DFT results

Within r2SCAN with the gap of HSE06, with independent particles, Ba2ZnSb2 (Ibam) is found to have a largest principal refractive index in the long-wavelength limit of 3.32 and a WDD single-effective-oscillator energy Eo of 2.8 eV.